First-principles data

crystal	space group	system	functional	remark	calculated band gap [eV]	experimental value
WReP₄	No. 8	-	r2SCAN	-	0.0	-
SnGeAs₂	No. 122	-	optB88-vdW	-	0.0	-
silver plumbite	No. 15	-3% uniaxial strain along [100], other dimensions held	HSE06@PBE	-	2.3	-
Al₄Te₂SeS	No. 156	+2% uniaxial strain along [1-100], other dimensions held	PBE+D3(BJ)	-	0.9	-
yttrium monoaluminate	No. 167	-	LDA (VWN)	-	5.0	-
t-elemental selenium	-	+0.8% uniaxial strain along [11-20]	r2SCAN+D3(BJ)	-	0.7	unstrained Se (hexagonal, P3121): band gap 1.74 eV (300 K, direct)
cubic SrHfO3	Pm-3m	-	GW (G0W0 from PBEsol)	-	5.5	band gap 6.1 eV (cubic perovskite)
Mn₂CuNiIn₈	No. 89	-	PBE	-	0.0	-
Cd2ZnN2	I4/mmm	+0.75% uniaxial strain along [110]	PBEsol	-	0.0	-
zinc metaphosphate	No. 9	-	PBE	-	4.9	-
GaAlSb₂	No. 156	-	LDA	doubtful: the gap is so narrow that the bands may be crossed or inverted	0.1	-
KBiTe₂	No. 166	+1.6% biaxial strain in the (0001) plane	GW (G0W0 from PBE)	-	1.5	-
Ge₂Bi₂Te₅	No. 8	+2.25% uniaxial strain along [100], other dimensions held	HSE06@PBE	-	0.5	-
Sn₅SbAs₆	No. 8	-	vdW-DF-cx	-	0.0	-
ScAlN2	Pna21	-	r2SCAN+rVV10	-	3.4	-
Ga₃AlIn₂N₆	No. 157	-1.5% uniaxial strain along [1-100]	r2SCAN	-	1.6	-